| compound | space group | system | functional | strain energy E_s [meV/atom] | average in-plane stress (tensile positive) [GPa] |
|---|---|---|---|---|---|
| scandium indium aluminum nitride Sc₂InAlN₄ | Cmmm | -2% biaxial strain in the (100) plane | DFT (PBEsol) | 13.41 | -9.940 |